* zinc-blende ZnS (space group F-43m), vacancy of S, charge 0, atom: Zn with 3 S at 2.26 Å, 2.7 Å from the defect: PBEsol ΔSCF on r²SCAN geometries (remark: such values missed their lab check, which had only other elements) Zn 2p core-level binding energy shift from the defect-free crystal 0.53 eV
* 2×1-reconstructed clean Si(001), reaction BH3(g) → BH2* + H* (dissociative adsorption; BH2 goes to the Ge atom and H to the Si atom) at neighbouring atoms of two dimers in one row (bare Si and bare Ge), 2.36 nm² cell: HSE06-D3(BJ)//r²SCAN+rVV10 (remark: r2SCAN+rVV10 missed its lab check on barriers; a higher saddle may lie on the way; the saddle covers only a later part of the step; the saddle covers only part of the step) activation energy of the reverse reaction 0.34 eV
* gaseous Ge(hmds)2, name: bis(bis(trimethylsilyl)amido)germanium: ωB97M-V//ωB97X-D3(BJ) ΔE$_{relax}$ (cation, neutral geometry → cation geometry) -0.62 eV, E(anion, optimized) − E(anion, neutral geometry) -0.55 eV
* bixbyite In2O3 (space group Ia-3), N on O's site, net spin 0 μB at charge +1 and 1 μB at charge 0: DD-r²SCAN (remark: one charge is never the lowest (negative U); a lower electronic state was found; one vibration describes it poorly; the host also self-traps holes; such barriers missed their lab check, and real ones can be far lower) height of the crossing point above the initial-state minimum in the configuration coordinate diagram, hole capture at q = 0 0.09 eV
* amorphous-phase HfOF$_{2}$, reaction HfH* + F* + H2(g) → HfH2* + HF(g) at a top Hf atom (originally bonded to 6 F), 1.39 nm² cell: HSE06-D3(BJ)//r²SCAN+rVV10 (remark: not checked against measurements; one site of one small amorphous model) reaction energy of ligand uptake 1.84 eV
* the aqueous equilibrium [Zr(OH)4(H2O)2] + C8H6O4 ⇌ [Zr(C8H4O4)(OH)2(H2O)3] + H2O, ligand, in any protonation state: phthalate: ωB97M-V/C-PCM//B3LYP-D4 with no outer waters (remark: not checked against measurements, and ωB97M-V/SMD's mean absolute error on binding constants is 9.3 log units) logarithm of the equilibrium constant (log_10 K) at 25 °C 7.4
* SiH$_{2}$I$_{2}$* → SiH$_{2}$I* + I* on Co/Si-terminated CoSi(100) with 5.1 I/nm² preadsorbed, 1.17 nm² cell: rev-vdW-DF2 (remark: this method missed its lab check on clean surfaces' barriers; the layer rearranges into a higher form than its reference, and a lower one may exist; the search may have missed a lower arrangement of the layer; any barrier to entering the layer is left out; only an estimate, as no saddle converged) apparent activation barrier, referenced to the gas-phase reactant 0.83 eV
* hexagonal TaSi$_{2}$ (space group P6$_{2}$22, No. 180), V solute, rich limits set by the pure elements or spontaneous vacancies, ignoring other compounds: optB86b-vdW on r²SCAN geometries (remark: not checked against measurements) activation energy for interstitial diffusion at equilibrium under Ta-rich conditions, referenced to the most stable site 4.78 eV, activation energy for interstitial diffusion at equilibrium under Si-rich conditions, referenced to the most stable site 6.14 eV
* antiparallel PbBr$_{2}$ bilayer built from CdI$_{2}$-type layers, AbC AcB stacked, sites lettered from the bottom, anions in capitals: optB86b-vdW (remark: not checked against measurements) vacuum-aligned VBM (upper-side vacuum) -7.075 eV, conduction band minimum relative to the top vacuum level -4.361 eV
* freestanding (101)-oriented tetragonal HfO$_{2}$ (P42/nmc) thin film with a thickness of 6 cation layers, indexed on a 3.6 × 3.6 × 5.2 Å cell, bare, doped with 2 N for O and 1 O vacancy per 45 Å² cell, dopants in the outermost cation layer: r²SCAN+rVV10 (remark: not checked against measurements; the doped film is only metastable) average bond-vector change from doping in cation layer 1, counting from the doped side 0.51 angstrom, average bond-vector change from doping in cation layer 2, counting from the doped side 0.26 angstrom, average bond-vector change from doping in cation layer 3, counting from the doped side 0.08 angstrom, average bond-vector change from doping in cation layer 4, counting from the doped side 0.03 angstrom, average bond-vector change from doping in cation layer 5, counting from the doped side 0.01 angstrom, average bond-vector change from doping in cation layer 6, counting from the doped side 0.00 angstrom
* Zn-doped SiGe (F-43m, 7.3×10²⁰ cm⁻³, 3.12% of Si sites substituted), ordered alloy, periodic array of neutral dopants, at the undoped r2SCAN lattice, no spin-orbit coupling: LAK on r²SCAN geometries (remark: the same calculation in HSE06 missed its lab check) theoretical doping-induced change in the separation of the host-like conduction and valence band edges -0.207 eV
* gas-phase reaction Y(NMe2)3 → YH(NMe2)2 + MeN=CH2: transition-state theory on PBE0-D3(BJ) (remark: not checked against measurements; the saddle lies below the separated products) decadic logarithm of k∞ in s⁻¹ at a temperature of 200 °C -2.6, decadic logarithm of k∞ in s⁻¹ at a temperature of 300 °C 1.3